* isolated zirconium adatom on an unsupported 2H-MoS₂ monolayer: DFT-HSE06 (remark: the same atoms are lower as another defect; such sites, shapes and spins missed their lab check) Zr height above the top atomic layer in charge state +1 1.60 Å, Zr Bader charge, charge state +1 1.42 e, distance from Zr to the nearest S atom, charge state q = 0 2.30 Å, Zr height above the top atomic layer in charge state 0 1.19 Å, Zr Bader charge, charge state 0 1.61 e, total spin magnetization for charge state -1 1 μB